{"compound": "NiPtSi", "space_group": "Pnma, #62", "system": "(210) face, spin-unpolarized", "method": "DFT-r2SCAN", "surface energy [J/m²]": 1.49}
{"compound": "RuNbO₄", "space_group": "P2₁/c, #14", "system": "(103̄) face", "method": "DFT-r2SCAN", "surface energy [J/m²]": 1.39}
{"compound": "La₂TaO₅(OH)", "space_group": "P2₁/c, #14", "method": "DFT-r2SCAN", "electron self-trapping energy [eV]": 0.61, "depth of the self-trapped electron's level [eV]": 1.83, "depth of the level of an electron self-trapped on Ta [eV]": 1.83}
{"compound": "BaRu2O6", "space_group": "P-31m", "method": "DFT-r2SCAN", "mean surface energy of the equilibrium shape [J/m²]": 0.77, "share of the equilibrium shape on its main form of face [%]": 59, "flatness of the equilibrium shape": 1.19, "elongation of the equilibrium shape": 1, "sphericity of the equilibrium shape": 0.93, "formation energy of a 5 nm particle [eV per atom]": -1.574}
{"compound": "CsSe₃S₃", "space_group": "P1̄, #2", "method": "r2SCAN+rVV10", "density [g/cm³]": 3.56, "energy above competing phases [meV/atom]": 33, "cohesive energy [eV/atom]": 2.95}
{"compound": "Ag₂W₅S₁₂", "space_group": "P2, #3", "method": "r2SCAN+rVV10", "bulk modulus [GPa]": 40}
{"compound": "BaSrSc₆Ta₂Os₆Sb₂", "space_group": "P4mm, #99", "method": "DFT-r2SCAN", "bulk modulus [GPa]": 78}
{"compound": "Li₃BiZn₂O₆", "space_group": "C2/m, #12", "system": "neutral oxygen vacancy", "method": "r2SCAN+rVV10", "change of the net moment by a vacancy [μB]": 0.00}
{"compound": "Nb3Mo2Si3C", "space_group": "P63/mcm", "system": "(0001) surface", "method": "DFT-r2SCAN", "work function [eV]": 4.12}
{"compound": "La3CuO", "space_group": "Cmcm", "system": "(010) surface", "method": "DFT-r2SCAN", "adsorption energy of H by r2SCAN [eV]": -0.82, "adsorption energy of CH3 by r2SCAN [eV]": -0.13, "adsorption energy of H less that of CH3 by r2SCAN [eV]": -0.68}
{"compound": "ZrTa₂O₇", "space_group": "Pnna, #52", "system": "hydrogen interstitial", "method": "r2SCAN, against HSE06's band edges", "defect's donor level, below the conduction-band bottom [eV]": 0.47, "defect's deepest level, from the nearer band edge [eV]": 0.47, "defect's acceptor level, above the valence-band top [eV]": 4.01, "formation energy of interstitial H⁺ at the valence-band top, from H2 gas [eV]": -2.43}
{"compound": "AuGa₂₄B₇N₃₂", "space_group": "P1, #1", "method": "DFT-HSE06", "energy of formation [eV per atom]": -0.44}
{"compound": "Cr₂Ta₂S₇", "space_group": "P3, #143", "method": "DFT-r2SCAN", "calculated band gap [eV]": 0.00}
{"compound": "VMoC", "space_group": "Pca2₁, #29", "method": "DFT-r2SCAN", "bulk modulus [GPa]": 287}
{"compound": "Hf₄Ge₃", "space_group": "I4̄3d, #220", "method": "DFT-r2SCAN", "bulk modulus [GPa]": 138}
{"compound": "Hf₃WC₄", "space_group": "P6₃/mmc, #194", "method": "DFT-r2SCAN", "volume [Å³ per atom]": 11.8}